Formula	System	Functional	Shortest bond length O-Ge [Å]	Longest bond length O-Ge [Å]
bare rutile GeO2(110)	surface O atom (bonded to 3 Ge; 1.2 Å below the surface's top heavy atom; one of 12 alike)	r²SCAN+rVV10	1.87	1.96